Calculated properties

Formula, Symmetry, System, Functional, Remark, Result
alpha-quartz SiO2, P3221, "vacancy of O, charge 0", r2SCAN, such values missed their lab check; the frozen core may make Si's shifts 10 to 20% too large, "defect-induced change in the 2p binding energy of one silicon atom 1.2 Å from the center of the defect (initial-state model, relative to the perfect crystal) -0.14 eV; defect-induced change in the 2p binding energy of one silicon atom 1.4 Å from the center of the defect (initial-state model, relative to the perfect crystal) -0.15 eV; defect-induced change in the 2p binding energy of one silicon atom 3.4 Å from the center of the defect (initial-state model, relative to the perfect crystal) -0.01 eV; defect-induced change in the 2p binding energy of one silicon atom 3.5 Å from the center of the defect (initial-state model, relative to the perfect crystal) -0.02 eV; defect-induced change in the 2p binding energy of one silicon atom 3.9 Å from the center of the defect (initial-state model, relative to the perfect crystal) 0.11 eV; defect-induced change in the 2p binding energy of one silicon atom 4.0 Å from the center of the defect (initial-state model, relative to the perfect crystal) 0.09 eV"
diamond cubic Si, "Fd-3m, #227", "Y substitutional (Y(Si)), charge state +1", r2SCAN, such values missed their lab check; one k-point can split like atoms by about 0.3 eV; the frozen core may make Si's shifts 10 to 20% too large, "defect-induced change in the 2p binding energy of one silicon atom 4.3 Å from the center of the defect (initial-state model, relative to the perfect crystal) 0.30 eV"